Formula, System, Theory, Wiberg bond order from Ce to hydroxide, Lowest Wiberg bond order from Ce to water, Highest Wiberg bond order from Ce to water
[Ce(OH)(H2O)7]³⁺ dissolved in water, "dodecahedral, S = 0", ωB97M-V/SMD//B3LYP-D4 with no outer waters, 1.41, 0.38, 0.41